DFT results

With r2SCAN, we obtain for neutral N on the Ga site in Sc<sub>3</sub>GaN (Pm-3m, #221) (cell size N<sub>atoms</sub> = 35) an average DOS within approximately ±0.4 eV of the Fermi level of 0.542 states/eV per atom.
With SevenNet-l3i5 (machine-learned potential), we obtain for a neutral O vacancy (site 1 of 2) in Cs<sub>3</sub>NbO<sub>8</sub> (I-42m, #121) (relative to the pure elements, supercell of 24 atoms) a defect formation enthalpy ΔH<sub>f</sub> of -0.23 eV.
With r2SCAN, we obtain for a (010)-oriented surface of Co<sub>2</sub>Pt<sub>2</sub>Cu (Imm2, #44) (3.6 Å thick film) a mean nearest-neighbour distance of 2.426 Å, an extent of the slab's atomic coordinates along the surface normal of 3.005 Å and a shortest nearest-neighbor distance of 2.393 Å.
Calculations on a (001)-oriented surface of LaYGe<sub>3</sub> (Cmcm, #63) (4.0 Å thick film) with PBEsol yield a γ<sub>surf</sub> of 1.05 J/m2.
With SevenNet-l3i5 (machine-learned potential), we obtain for a (010)-oriented surface of Rb<sub>2</sub>Cu<sub>2</sub>ZrS<sub>4</sub> (C2/m, #12) (7.6 Å thick film) a γ<sub>surf</sub> of 0.33 J/m2.
Calculations on a Ca atom occupying a La lattice site in La<sub>2</sub>Pt<sub>4</sub>Ga<sub>3</sub>Al (P-4m2, #115) (1 out of 8) with HSE06 yield a substitution energy E<sub>sub</sub> of 0.62 eV.
Calculations on an In atom occupying a Ga lattice site in GaAl<sub>3</sub>Sb<sub>4</sub> (Pm, #6) (1 out of 4) with PET-OMat-S (machine-learned potential) yield a substitution energy E<sub>sub</sub> of 0.12 eV.
Calculations on Ca3HfZr2N6 (C2/m) with r2SCAN yield an average volume per atom of 13.2 Å³ per atom.